When Mo-site Ag in free-standing 2H-MoTe2 single layer is calculated with HSE06 (remark: the spin is unsure; may be a broken-symmetry spin state; such sites, shapes and spins missed their lab check), the net spin magnetic moment (q = -1) is 4 μ_B and the net spin magnetic moment (q = -2) is 3 μ_B.

We ran HSE06 on a normal Ge-Ge bond with added hydrogen near the Ge(001)/GeO2 interface in model 2 (located in Ge, interface 1 at a distance of 0.0 Å) (remark: one site in one model; the passivant doesn't stay bonded at the defect) and found that its total spin magnetisation in charge state +1 is 0.00 μ_B, its minimum bond length at the H atom (H–O bond), charge state +1 is 1.004 angstrom and its intrinsic atomic orbital charge, H atom, q = +1 is 0.40 e.

We ran HSE06 on a P vacancy near the interface of pseudomorphic In0.5Ga0.5P on GaAs(001) (3.5 Å into the In0.5Ga0.5P from interface 1, at a site bonded to 2 Ga + 2 In) (remark: one site in one model) and found that its total spin magnetisation in charge state +1 is 0.00 μ_B and its minimum indium–indium separation across the vacancy in the +1 charge state is 3.06 angstrom.

When a V_N–H complex near the Si3N4/polar Al0.25Ga0.75N interface (1.4 Å into Al0.25Ga0.75N from its metal-face (0001) plane, which forms interface 1 with Si3N4) is calculated with HSE06 (remark: one site in one model; the passivant doesn't stay bonded at the defect; its depth differs with its charge), the total spin magnetisation in charge state +1 is 1 μ_B, the minimum bond length at the H atom (H–N bond), charge state +1 is 1.023 angstrom, the intrinsic atomic orbital charge, H atom, q = +1 is 0.31 e and the largest atomic Hirshfeld spin population, on Ga, charge state +1 is 0.28 μ_B.

When W-on-Ga substitutional defect near the amorphous Al2O3/amorphous InGaZnO4 heterointerface (site in the amorphous InGaZnO4 film, 0.6 Å off interface 2, CN = 5 (O)) is calculated with HSE06 (remark: one site in one model), the total spin magnetisation in charge state +2 is 1 μ_B, the minimum bond length at the W atom (W–O bond), charge state +2 is 1.804 angstrom, the intrinsic atomic orbital charge, W atom, q = +2 is 1.85 e and the largest atomic Hirshfeld spin population, on W, charge state +2 is 0.74 μ_B.

We ran HSE06 on Fe on Ga's site with added H near the interface of SiO2 on the polar faces of GaN (SiO2/GaN interface 1, gallium-polar (0001) orientation of the GaN, 3.2 Å into the GaN) (remark: one site in one model; its depth differs with its charge) and found that its total spin magnetisation in charge state -1 is 3 μ_B and its largest atomic Hirshfeld spin population, on Fe, charge state -1 is 3.13 μ_B.

When fluorine interstitial close to the amorphous HfO2/amorphous InGa3Zn2O8 interface (z = 5.4 Å into a-InGa3Zn2O8 (z = 0 at interface 1), nearest bonded atoms 1 Ga at q = +1 and 2 Zn at q = -1) is calculated with HSE06 (remark: one site in one model; the defect moves or rebonds away from this site), the total spin magnetisation in charge state +1 is 0.00 μ_B, the minimum bond length at the F atom (F–Ga bond), charge state +1 is 2.047 angstrom and the intrinsic atomic orbital charge, F atom, q = +1 is -0.61 e.

We ran HSE06 on a Si dangling bond (backed by one Ge, one O and one Si) with added NH2 near the interface of HfO2/SiO2 on Si0.5Ge0.5(001) strained to Si (0.6 Å inside Si0.5Ge0.5 from interface 1, the top Si0.5Ge0.5 (001) surface capped by SiO2) (remark: one site in one model) and found that its total spin magnetisation in charge state 0 is 0.00 μ_B.

When hydrogen interstitial close to the amorphous HfO2/amorphous In2O3 interface (0.6 Å deep in the amorphous In2O3 measured from interface #1, number of bonds: 1 to O for charge +1 e, 2 to Hf and 1 to In for charge -1 e) is calculated with HSE06 (remark: one site in one model; its depth differs with its charge), the total spin magnetisation in charge state +1 is 0.00 μ_B, the minimum bond length at the H atom (H–O bond), charge state +1 is 0.972 angstrom and the intrinsic atomic orbital charge, H atom, q = +1 is 0.38 e.

When interstitial O near the interfaces of the Hf0.5Zr0.5O2/SiO2/Si(001) structure (1.5 Å into the amorphous SiO2 from interface 2, the first interface of SiO2 with Hf0.5Zr0.5O2, bonded to 1 O + 1 Si at charge 0, bonded to 2 Si at charge -2) is calculated with HSE06 (remark: one site in one model), the total spin magnetisation in charge state -2 is 0.00 μ_B, the minimum bond length at the O atom (O–Si bond), charge state -2 is 1.584 angstrom and the intrinsic atomic orbital charge, O atom, q = -2 is -0.93 e.

We ran r2SCAN+rVV10 on one Ar atom on free-standing monolayer 1H-MoSe2 with O in place of one Se of the upper face (in its physisorption well on the upper side) and found that its magnetic moment from the integrated net spin density is 0.00 μ_B.

We ran HSE06 on an interstitial C defect in the near-interface region of a SiO2/4H-SiC(11-20) stack (1.3 Å into the amorphous SiO2 from interface 2, bonded to 1 C + 1 H + 1 O + 1 Si at charge +2, bonded to 1 O + 2 Si at charge -2) (remark: one site in one model; the defect moves or rebonds away from this site) and found that its total spin magnetisation in charge state +1 is 1 μ_B, its minimum bond length at the C atom (C–H bond), charge state +1 is 1.072 angstrom, its intrinsic atomic orbital charge, C atom, q = +1 is -0.22 e and its largest atomic Hirshfeld spin population, on C, charge state +1 is 0.34 μ_B.

We ran HSE06 on S substituting for Si, plus added H, near the interface of the HfO2/SiO2 stack on Si0.75Ge0.25(001) strained to Si (2.5 Å inside Si0.75Ge0.25 from interface 1, the top Si0.75Ge0.25 (001) surface capped by SiO2) (remark: one site in one model) and found that its total spin magnetisation in charge state 0 is 1 μ_B and its largest atomic Hirshfeld spin population, on Si, charge state 0 is 0.43 μ_B.

When Ge-on-Hf substitutional defect near the amorphous HfO2/amorphous SiO2 heterointerface (site in the amorphous HfO2 film, 0.1 Å off interface 2, CN = 7 (O)) is calculated with HSE06 (remark: one site in one model), the total spin magnetisation in charge state +1 is 1 μ_B, the minimum bond length at the Ge atom (Ge–O bond), charge state +1 is 1.725 angstrom, the intrinsic atomic orbital charge, Ge atom, q = +1 is 1.64 e and the largest atomic Hirshfeld spin population, on O, charge state +1 is 0.56 μ_B.

When interstitial H near the interface of pseudomorphic In0.5Ga0.5As on InP(001) (1.1 Å into the InP from interface 1, bonded to 1 P at charge +1, bonded to 2 In at charge -1) is calculated with HSE06 (remark: one site in one model), the total spin magnetisation in charge state 0 is 1 μ_B, the minimum bond length at the H atom (H–P bond), charge state 0 is 1.449 angstrom, the intrinsic atomic orbital charge, H atom, q = 0 is -0.01 e and the largest atomic Hirshfeld spin population, on In, charge state 0 is 0.36 μ_B.

When an O dangling bond (backed by one Si) with added F near the interface of SiO2 on Si(001) (4.0 Å into the amorphous SiO2 from interface 1) is calculated with HSE06 (remark: one site in one model; the passivant doesn't stay bonded at the defect; the defect moves or rebonds away from this site), the total spin magnetisation in charge state -1 is 1 μ_B, the minimum bond length at the F atom (F–Si bond), charge state -1 is 1.657 angstrom, the intrinsic atomic orbital charge, F atom, q = -1 is -0.59 e and the largest atomic Hirshfeld spin population, on O, charge state -1 is 0.82 μ_B.

When interstitial H near the pseudomorphic Al0.5Ga0.5N/GaN(0001) interface (6.3 Å deep on the Al0.5Ga0.5N side of interface 1 with Ga-polar (0001) GaN, q = +1: 1 Ga + 1 N neighbours, q = -1: 1 Al + 2 Ga neighbours) is calculated with HSE06 (remark: one site in one model; its depth differs with its charge), the total spin magnetisation in charge state -1 is 0.00 μ_B, the minimum bond length at the H atom (H–Al bond), charge state -1 is 1.767 angstrom and the intrinsic atomic orbital charge, H atom, q = -1 is -0.28 e.

We ran HSE06 on C substituting for Si close to the interface between Al2O3 and 4H-SiC(0001) (depth 5.9 Å in 4H-SiC from interface 1, Si-face (0001) 4H-SiC/Al2O3, 4-fold C-coordinated site) (remark: one site in one model) and found that its total spin magnetisation in charge state 0 is 0.00 μ_B, its shortest bond length of the C atom, to C, charge state 0 is 1.652 angstrom and its intrinsic atomic orbital charge, C atom, q = 0 is 0.10 e.

When an isolated Cl atom on unsupported monolayer WS2 (1H phase) with one upper-surface S vacancy (at the transition state for permeation) is calculated with r2SCAN+rVV10 (remark: bonds of the sheet break open), the magnetic moment from the integrated net spin density is 1 μ_B.

When an Al vacancy near the interface of Al2O3 on Al0.25Ga0.75N(0001) (4.1 Å into the Al0.25Ga0.75N from interface 2, the N face, (000-1), of Al0.25Ga0.75N against Al2O3, at a site bonded to 4 N) is calculated with HSE06 (remark: one site in one model; the defect moves or rebonds away from this site), the total spin magnetisation in charge state +2 is 1 μ_B, the minimum nitrogen–nitrogen separation across the vacancy in the +2 charge state is 1.44 angstrom and the largest atomic Hirshfeld spin population, on N, charge state +2 is 0.59 μ_B.

When a near-interface Si vacancy in SiO2/Si0.75Ge0.25(001) with the Si0.75Ge0.25 strained to match Si (5.0 Å into Si0.75Ge0.25 from interface 1, local environment 1 Ge + 3 Si) is calculated with HSE06 (remark: one site in one model), the total spin magnetisation in charge state +1 is 1 μ_B, the d_min(Si-Ge) across the vacancy, q = +1 is 2.76 angstrom and the largest atomic Hirshfeld spin population, on Si, charge state +1 is 0.49 μ_B.

We ran HSE06 on B interstitial defect near the interface between SiO2 and the underlying Si3N4 (1.1 Å into the amorphous Si3N4 from interface 2, bonded to 1 N + 2 O at charge +3, bonded to 1 N + 1 O + 1 Si at charge -1) (remark: one site in one model; its rebonding leaves an atom further out short of a bond; the defect moves or rebonds away from this site) and found that its total spin magnetisation in charge state +2 is 1 μ_B, its minimum bond length at the B atom (B–O bond), charge state +2 is 1.355 angstrom, its intrinsic atomic orbital charge, B atom, q = +2 is 0.62 e and its largest atomic Hirshfeld spin population, on Si, charge state +2 is 0.54 μ_B.

When one H2 molecule on free-standing graphene with a four-atom hole (one C and its three neighbours) (bound by physisorption) is calculated with HSE06-D3(BJ) on r2SCAN+rVV10 geometries, the magnetic moment from the integrated net spin density is 1 μ_B.

When interstitial H in the HfSiO4/Si(001) interface region (7.9 Å from interface 2 into the Si, lower (001) Si face in contact with HfSiO4, 2×Si bonds for Q = +1, 1×Si bonds for Q = -1) is calculated with HSE06 (remark: one site in one model), the total spin magnetisation in charge state -1 is 0.00 μ_B, the minimum bond length at the H atom (H–Si bond), charge state -1 is 1.701 angstrom and the intrinsic atomic orbital charge, H atom, q = -1 is -0.24 e.